At the vdW-DF-cx level, Mg3ZnF8 (space group Immm) (remark: doubtful: it includes the strain energy of another functional's geometry) shows an energy of mixing from MgF2 and ZnF2 in the P42/mnm structure of 1.272 meV/atom.